DFT results

Y3AsO7 [Cmcm]
functional: r2SCAN meta-GGA
electron density of states mass: 0.73 m_e
effective density of conduction states at 300 K: 1.6e+19 per cm³
distance to the next conduction band: 1.48 eV
hole mass: 1.6 m_e
hole density of states mass: 1.8 m_e
effective density of valence states at 300 K: 5.9e+19 per cm³

FrBrCl [I4/mmm, No. 139]
functional: r2SCAN+rVV10
electron density of states mass: 2.6 m_e
effective density of conduction states at 300 K: 1.1e+20 per cm³
distance to the next conduction band: 2.28 eV
hole mass: 1.7 m_e
hole density of states mass: 6.1 m_e
effective density of valence states at 300 K: 3.8e+20 per cm³